Formula, Space group, Method, Refractive index in the long-wavelength limit, Electronic dielectric constant, Refractive index at 589 nm, Long-wavelength birefringence, Birefringence at 589 nm, Abbe's number
CsCO, "I4/mmm, No. 139", r2SCAN shifted to the HSE06 gap, 1.78, 3.18, 1.83, 0.308, 0.335, 24